{"formula": "amorphous HfO2 surface with OH at an areal density of 6.7 nm⁻²", "case": "Hf atom (bonded to 4 I, and to 2 O of the surface) of intact adsorbed HfI4, θ = 0.84 nm⁻²", "xc": "r2SCAN ΔSCF on r2SCAN+rVV10 geometries", "remark": "its lab check passed, but had no case like this; one small patch, and a learned potential made the glass; its calibration, in a metal, may not carry over; less sure for a transition metal in a compound", "core-level Hf 4f7/2 binding energy (from the vacuum level of the adsorbate-free surface, calibrated to one measured line) [eV]": 21.39}